We ran PET-OMat-S (machine-learned potential) on TaNbSi3C5 in P3m1 and found that its single-crystal elastic constant C44 is 56.78 GPa, its ν_VRH is 0.294, its longitudinal acoustic velocity (polycrystalline average) is 7.346 km/s, its transverse acoustic velocity v_T in polycrystalline form is 3.965 km/s and its Debye temperature from elastic wave velocities is 574.6 K.
When Pd2CuSn2 in P-3m1 is calculated with PET-OMat-S (machine-learned potential), the single-crystal elastic constant C44 is 28.08 GPa, the ν_VRH is 0.414, the longitudinal acoustic velocity (polycrystalline average) is 3.595 km/s, the transverse acoustic velocity v_T in polycrystalline form is 1.374 km/s and the Debye temperature from elastic wave velocities is 173.9 K.
We ran GAM on InBiTe2 in No. 166 and found that its single-crystal elastic constant C44 is 15.94 GPa, its ν_VRH is 0.232, its longitudinal acoustic velocity (polycrystalline average) is 2.586 km/s, its transverse acoustic velocity v_T in polycrystalline form is 1.527 km/s and its Debye temperature from elastic wave velocities is 148.5 K.
We ran SevenNet-0 (machine-learned potential) on Ga4BAs4Sb in No. 160 and found that its single-crystal elastic constant C44 is 18.52 GPa, its ν_VRH is 0.330, its H_V (empirical estimate) is 3.405 GPa, its longitudinal acoustic velocity (polycrystalline average) is 4.112 km/s, its transverse acoustic velocity v_T in polycrystalline form is 2.071 km/s and its Debye temperature from elastic wave velocities is 245.1 K.
When MgCdZn3O5 in R3m is calculated with PET-OMat-S+D3(BJ) (machine-learned potential), the single-crystal elastic constant C44 is 29.29 GPa, the ν_VRH is 0.365, the longitudinal acoustic velocity (polycrystalline average) is 5.643 km/s, the transverse acoustic velocity v_T in polycrystalline form is 2.601 km/s and the Debye temperature from elastic wave velocities is 372.1 K.
We ran DFT (r2SCAN) on chalcopyrite AgAlS2 and found that its single-crystal elastic constant C44 is 24.02 GPa, its highest phonon frequency at q = 0 for the cell used in the calculation is 443.3 cm^-1, its ν_VRH is 0.368, its longitudinal acoustic velocity (polycrystalline average) is 5.019 km/s, its transverse acoustic velocity v_T in polycrystalline form is 2.292 km/s and its Debye temperature from elastic wave velocities is 278.1 K.
When PtPd5As in No. 123 is calculated with SevenNet-0 (machine-learned potential), the single-crystal elastic constant C44 is 48.20 GPa, the ν_VRH is 0.388, the longitudinal acoustic velocity (polycrystalline average) is 4.238 km/s, the transverse acoustic velocity v_T in polycrystalline form is 1.812 km/s and the Debye temperature from elastic wave velocities is 241.1 K.
When CaB2SiO6 in R-3 is calculated with PET-MAD-S 1.6 (machine-learned potential), the single-crystal elastic constant C44 is 53.38 GPa, the ν_VRH is 0.265, the longitudinal acoustic velocity (polycrystalline average) is 8.879 km/s, the transverse acoustic velocity v_T in polycrystalline form is 5.019 km/s and the Debye temperature from elastic wave velocities is 786.9 K.
We ran PET-OMat-S (machine-learned potential) on YZnNiGe2 in I-4m2 and found that its single-crystal elastic constant C44 is 48.15 GPa, its ν_VRH is 0.295, its longitudinal acoustic velocity (polycrystalline average) is 4.833 km/s, its transverse acoustic velocity v_T in polycrystalline form is 2.607 km/s and its Debye temperature from elastic wave velocities is 336.2 K.
We ran hybrid DFT (HSE06) on CdCoNiPb in No. 216 and found that its single-crystal elastic constant C44 is 33.12 GPa, its maximum local spin moment is 1.952 Bohr magnetons, its ν_VRH is 0.362, its longitudinal acoustic velocity (polycrystalline average) is 3.429 km/s, its transverse acoustic velocity v_T in polycrystalline form is 1.594 km/s and its Debye temperature from elastic wave velocities is 208.1 K.
We ran PET-MAD-S 1.6+D3(BJ) (machine-learned potential) on RbCs4AuP2 in No. 166 and found that its single-crystal elastic constant C44 is 2.88 GPa, its ν_VRH is 0.358, its longitudinal acoustic velocity (polycrystalline average) is 2.175 km/s, its transverse acoustic velocity v_T in polycrystalline form is 1.021 km/s and its Debye temperature from elastic wave velocities is 103.5 K.
When TaNiTi2 in No. 123 is calculated with PET-OMat-S (machine-learned potential), the single-crystal elastic constant C44 is 77.67 GPa, the ν_VRH is 0.347, the longitudinal acoustic velocity (polycrystalline average) is 4.950 km/s, the transverse acoustic velocity v_T in polycrystalline form is 2.393 km/s and the Debye temperature from elastic wave velocities is 320.3 K.
When AgCuZnGeTe4 in No. 82 is calculated with MACE-MPA-0 (machine-learned potential), the single-crystal elastic constant C44 is 19.03 GPa, the ν_VRH is 0.350, the longitudinal acoustic velocity (polycrystalline average) is 3.213 km/s, the transverse acoustic velocity v_T in polycrystalline form is 1.544 km/s and the Debye temperature from elastic wave velocities is 166.3 K.
We ran PET-OMat-S+D3(BJ) (machine-learned potential) on LuSi2NbO8 in No. 82 and found that its single-crystal elastic constant C44 is 85.25 GPa, its ν_VRH is 0.300, its longitudinal acoustic velocity (polycrystalline average) is 7.553 km/s, its transverse acoustic velocity v_T in polycrystalline form is 4.035 km/s and its Debye temperature from elastic wave velocities is 626.1 K.
We ran PET-OMat-S (machine-learned potential) on Na2SrPbCl6 in No. 146 and found that its single-crystal elastic constant C44 is 10.65 GPa, its ν_VRH is 0.316, its longitudinal acoustic velocity (polycrystalline average) is 3.291 km/s, its transverse acoustic velocity v_T in polycrystalline form is 1.707 km/s and its Debye temperature from elastic wave velocities is 183.6 K.
We ran SG4 on GaAl4N2P3 in No. 119 and found that its single-crystal elastic constant C44 is 73.03 GPa, its ν_VRH is 0.293, its H_V (empirical estimate) is 8.407 GPa, its longitudinal acoustic velocity (polycrystalline average) is 7.724 km/s, its transverse acoustic velocity v_T in polycrystalline form is 4.177 km/s and its Debye temperature from elastic wave velocities is 556.2 K.